First-principles data

At the HSE06-D3//r2SCAN+rVV10 level, AlMe2(OiPr) adsorbed on Si(100)-(2×1), with one F on each dimer atom (molecularly adsorbed at 0.85 per nm²) (remark: not checked against measurements; counts from the monomer, though the vapour can be largely dimers; at best metastable, as a reacted form is lower in r2SCAN+rVV10) shows an adsorption energy, defined as E(adsorbate/surface) − E(surface) − E(free adsorbate) of -1.22 eV.
At the rev-vdW-DF2//r2SCAN+rVV10 level, SiH2I2 adsorbed on α-cristobalite SiO2(101) with 2.4 OSiMe3 and 2.4 OH per nm² (coverage 0.61 per nm², intact) (remark: not checked against measurements; one of several forms of this termination) shows an adsorption energy, defined as E(adsorbate/surface) − E(surface) − E(free adsorbate) of -0.41 eV.